Within DFT (r2SCAN), K$_2$TeSe$_3$ (Cc) (constrained to the K$_2$TeS$_3$ lattice) is found to have a lowest optical phonon at the zone centre (negative if imaginary) of 36.75 cm⁻¹, a mean electronic relative permittivity of 4.769 and a long-wavelength refractive index (mean over directions) of 2.184.
Within DFT-PBEsol, CdIn$_2$SnO$_6$ (R3) is found to have a lowest optical phonon at the zone centre (negative if imaginary) of 101.1 cm⁻¹.
Ca$_4$OS$_3$ (Pmn2$_1$) (under +2.4% shear between [100] and [010]) was studied in PET-MAD-S 1.6 (machine-learned potential), where its lowest optical phonon at the zone centre (negative if imaginary) equals 49.08 cm⁻¹.
Within PET-OMat-S (machine-learned potential), Pb4SSe2Te (R3m) (+1.5% biaxial strain in the (11-20) plane) is found to have a lowest optical phonon at the zone centre (negative if imaginary) of 20.37 cm⁻¹.
Within hybrid DFT (HSE06), ZrNbMoP3 (R3) is found to have a lowest optical phonon at the zone centre (negative if imaginary) of 191.7 cm⁻¹.
FePt2Ni (P4/mmm) (-0.5% biaxial strain in the (001) plane) was studied in EAM (force field), where its lowest optical phonon at the zone centre (negative if imaginary) equals 101.2 cm⁻¹.
Within DFT (r2SCAN), KRuSe2 (R3m) is found to have a lowest optical phonon at the zone centre (negative if imaginary) of 107.0 cm⁻¹.
wurtzite cadmium monoxide (P6$_3$mc) was studied in DFT-PBEsol, where its lowest optical phonon at the zone centre (negative if imaginary) equals 54.73 cm⁻¹.
Within DFT-PBEsol, LaAuZnGa$_2$ (I$\bar{4}$m2) (constrained to the LaCuZnGa$_2$ lattice) is found to have a lowest optical phonon at the zone centre (negative if imaginary) of 39.28 cm⁻¹.
Within optB88-vdW, B1 indium mononitride (-2.4% (110) biaxial strain) is found to have a lowest optical phonon at the zone centre (negative if imaginary) of 243.4 cm⁻¹.
Within PET-OMat-S (machine-learned potential), Heusler MnCo$_2$Sn ((001) plane strained biaxially by +3%, remaining dimensions unchanged) is found to have a lowest optical phonon at the zone centre (negative if imaginary) of 174.7 cm⁻¹.
Cd$_4$Zn$_2$Se$_5$Te (P3m1) (P = 1 GPa) was studied in Stillinger-Weber (force field), where its lowest optical phonon at the zone centre (negative if imaginary) equals 31.42 cm⁻¹.